r2SCAN gives a Zn atom (bonded to 3 O and 1 H; to 4 O without the defect; 1.88 Å from the defect) at an O vacancy holding two H (charge 0; as two H on metals; the missing O was bonded to 2 In and 2 Zn; nearest metals In at 2.0 Å, Zn at 2.2 Å, In at 2.3 Å, Zn at 2.5 Å and Zn at 3.5 Å) in reduced-density amorphous InGaZnO4 (ρ = 5.53 g cm⁻³) (remark: such values missed their lab check; a learned potential made the glass) a C_Q (e²qQ/h) of ⁶⁷Zn of 34.2 MHz and an asymmetry parameter of the nuclear quadrupole interaction of 0.78.